According to r²SCAN, SnCdSi2O6 (C2/c) has a formation energy of -2.33 eV per atom. At the GGA-PBEsol level, AgIn4 (I4/mmm) shows a formation energy of 0.00 eV per atom. At the GGA-PBE level, Cd3CS (Pmmm) shows a formation energy of 0.47 eV per atom. At the GGA-PBE level, TiMo (R-3m) shows a formation energy of 0.17 eV per atom. According to r²SCAN, InAgO (Cmme) (remark: doubtful: it includes the strain energy of another functional's geometry) has a formation energy of -0.37 eV per atom. At the PET-OMat-S (machine-learned potential) level, Fe2In (Cmmm) (remark: not the ground state) shows a formation energy of 0.24 eV per atom. According to r²SCAN, SnHfSi2O8 (Cmmm) has a formation energy of -2.67 eV per atom. According to GGA-PBE, NaLaHf2O6 (Amm2) (starting from the monoclinic Cm structure) has a formation energy of -3.28 eV per atom. According to GGA-PBEsol, Sr2RuO2S2 (I4/mmm) has a formation energy of -1.73 eV per atom. According to BLYP, Cd3PbS4 (Cmmm) (remark: doubtful: it includes the strain energy of another functional's geometry) has a formation energy of -0.52 eV per atom. At the SevenNet-0 (machine-learned potential) level, LiY3Pd2Cd2 (R-3m) shows a formation energy of -0.37 eV per atom. According to DFT-LDA, Co3RuSi8 (Pmmm) has a formation energy of -0.51 eV per atom. According to GGA-PBE, ordered Zr0.8Ti0.2O2 (R-3m) (remark: doubtful: it includes the strain energy of another functional's geometry) has a formation energy of -3.22 eV per atom. According to SevenNet-0 (machine-learned potential), Cu2CdO4 (I41/amd) has a formation energy of -0.66 eV per atom. At the GGA-PBE level, HfTiS4 (P-4m2) shows a formation energy of -1.12 eV per atom. According to rVV10, ZnAl2P2I2 (P1) (remark: doubtful: it includes the strain energy of another functional's geometry) has a formation energy of -0.48 eV per atom. According to DFT-LDA, ZnSn3O4 (P4mm) (remark: doubtful: it includes the strain energy of another functional's geometry) has a formation energy of -1.42 eV per atom. According to GGA-PBE, RbNdCoSe3 (Cmcm) has a formation energy of -1.39 eV per atom. According to GGA-PBE, Cu3AsP2Cl2 (Fmm2) has a formation energy of -0.10 eV per atom. At the MACE-MPA-0 (machine-learned potential) level, ZrSi3O8 (P2/m) shows a formation energy of -2.83 eV per atom. According to GGA-PBEsol, MgSiP2 (magnesium silicon phosphide) (Pna21) has a formation energy of -0.41 eV per atom. According to PET-OMat-S (machine-learned potential), ordered In0.75Ga0.25P (P-43m) has a formation energy of -0.27 eV per atom. According to GGA-PBEsol, PbSnS2 (Imma) has a formation energy of -0.51 eV per atom. At the GGA-PBE level, VSnTe4 (P2/m) (remark: doubtful: it includes the strain energy of another functional's geometry) shows a formation energy of -0.17 eV per atom.